* adsorbed Pd monomer at a type-B step (triangular microfacet) on Au(111): RPBE (remark: the same calculation in r2SCAN+rVV10 missed its lab check on barriers) activation energy for adatom hopping on the upper terrace 0.067 eV, Ed for hopping along the lower side of the step edge 0.338 eV, activation energy for hopping down over the step edge, starting at the upper edge 0.511 eV, EES (hopping), descent saddle relative to terrace saddle 0.306 eV, exchange barrier for interlayer transport down the step, measured from the upper-edge site 0.262 eV, saddle-point energy for step descent by exchange relative to the terrace-diffusion saddle point 0.057 eV